## free-standing (010) slab of monoclinic (P21/c) HfO$_2$ with 6 cation layers, with 4 H2O taken up on each face per 26 Å² cell
r2SCAN+rVV10 results
remark: not checked against measurements
mean Bader charge on H$_2$O at the surface with no bonds to cations: -0.01 e

## free-standing (100) slab of monoclinic (P21/c) ZrO$_2$ with 6 cation layers, with 3 H2O taken up on each face per 28 Å² cell
r2SCAN+rVV10 results
remark: not checked against measurements
mean Bader charge on H$_2$O at the surface with no bonds to cations: 0.00 e

## substrate-free Hf$_{0.5}$Zr$_{0.5}$O$_2$ film with a thickness of 8 cation layers, cut parallel to the (011) plane of the polar Pca21 crystal, polar axis c, Hf and Zr in alternate planes, with 4 H2O taken up on each face and 1 × (H⁺ taken off on the positive face and H⁺ added on the negative face) per 37 Å² cell
r2SCAN+rVV10 results
remark: not checked against measurements
mean Bader charge of H2O bound to no cations (at the polarization's positive face): 0.00 e
average M–H$_2$O bond length for H$_2$O attached to 1 metal center at the P+ surface: 2.15 Å
mean Bader charge on H$_2$O bonded to 1 cation at the positive polar face: 0.01 e